DFT results

PBE+D3(BJ) predicts that a two-dimensional structure of magnesium aluminum hydride in P3̄m1 (thickness of 2 layers) has a height between the outermost atoms of 12.61 Å.
GGA-PBEsol predicts that a neutral vacancy on the Br sublattice in a sheet of hafnium nitride bromide (supercell of 24 atoms) has a height between the outermost atoms of 5.831 Å, a mean outward shift of the defect site's first shell of neighbours of 0.061 Å and a largest shift of a host atom of 0.117 Å.
GGA-PBEsol gives P substituting for S (site 1 of 3) in a sheet of ordered GeS₁.₅Se₀.₅ (with 5.56% phosphorus) a height between the outermost atoms of 3.062 Å, a mean distance from the doped site to its 3 nearest neighbours of 2.397 Å and a change in area per atom of -0.736 %.
r2SCAN meta-GGA predicts that a neutral In-on-Ge antisite defect in a sheet of GeIn₂Te₄ (supercell of 28 atoms) has a height between the outermost atoms of 10.47 Å.